| Compound | Space group | Case | Method | Remark | Result | experiment |
|---|---|---|---|---|---|---|
| Li₂AgAl | F4̄3m | at the lattice parameters of Li₂AgSn | r²SCAN | - | density of states within about 0.2 eV of the Fermi level 0.336 states/eV per atom; mean Fermi velocity 9.988 10⁵ m/s | - |
| CdCuSSe | Pmm2 | - | GGA-PBE | - | density of states within about 0.2 eV of the Fermi level 0.758 states/eV per atom; mean Fermi velocity 2.984 10⁵ m/s; shear modulus (Hill average) 10.70 GPa; Young's modulus (Hill average) 30.22 GPa; Poisson's ratio (Hill average) 0.413; longitudinal speed of sound in a polycrystal 3.781 km/s | - |
| La₂MnCoSi₂ | P4̄m2 | biaxially strained by +2% in the (001) plane, cell otherwise fixed | PW91 | - | density of states within about 0.2 eV of the Fermi level 0.889 states/eV per atom; spin polarisation near the Fermi level -33.75 %; largest spin moment on one atom 1.272 μB | - |
| GeBiGaTe₄ | - | two-dimensional crystal | GGA-PBE | - | density of states within about 0.2 eV of the Fermi level 0.376 states/eV per atom | - |
| CaF2-type cobalt disilicide | - | (111) biaxial strain, ε = -0.75% | GGA-PBEsol | - | density of states within about 0.2 eV of the Fermi level 0.333 states/eV per atom; mean Fermi velocity 7.645 10⁵ m/s; energy relative to the unstrained cell 1.652 meV/atom; mean in-plane stress, positive in tension -2.757 GPa | - |
| W2PtNi | Pmmm | - | RPBE | - | density of states within about 0.2 eV of the Fermi level 0.828 states/eV per atom; mean Fermi velocity 3.447 10⁵ m/s | - |
| Li₄Au₂GaPb | R3m | - | GGA-PBEsol | - | density of states within about 0.2 eV of the Fermi level 0.284 states/eV per atom | - |
| Ta3NiSi4 | Pm | - | GGA-PBE | - | density of states within about 0.2 eV of the Fermi level 0.449 states/eV per atom | - |
| rock-salt InSb | Fm-3m | -1% uniaxial strain along [111] | GGA-PBE | doubtful: the k-mesh, or the interpolation on it, may be too coarse | density of states within about 0.2 eV of the Fermi level 0.613 states/eV per atom; mean Fermi velocity 10.02 10⁵ m/s | - |
| cubic perovskite SrNbO₃ | - | - | SCAN | doubtful | density of states within about 0.2 eV of the Fermi level 0.239 states/eV per atom | - |
| C15 CaPd₂ | Fd3̄m | - | revTPSS | - | density of states within about 0.2 eV of the Fermi level 0.577 states/eV per atom | - |
| Pt2Au | P-3m1 | on the lattice of Pt2Pd | PW91 | - | density of states within about 0.2 eV of the Fermi level 1.155 states/eV per atom; mean Fermi velocity 4.144 10⁵ m/s | - |
| InAlB2N4 | P-6m2 | - | rev-vdW-DF2 | doubtful | density of states within about 0.2 eV of the Fermi level 0.087 states/eV per atom | - |
| Zr₆FeTe₂ | P6̄2m | shear strain of +2.25% between the [0001] and [112̄0] directions | GGA-PBEsol | - | density of states within about 0.2 eV of the Fermi level 0.855 states/eV per atom; energy relative to the unstrained cell 2.553 meV/atom; shear stress 1.741 GPa | - |
| PbCrO3 | Pm-3m | - | GGA-PBEsol | not the ground state | density of states within about 0.2 eV of the Fermi level 0.602 states/eV per atom; spin polarisation near the Fermi level 99.87 %; largest spin moment on one atom 1.836 μB | ordered moment = 1.9 μB (perovskite, for Cr, neutron diffraction) |
| InGaBSb3 | P3m1 | - | GGA-PBEsol | doubtful | density of states within about 0.2 eV of the Fermi level 0.140 states/eV per atom | - |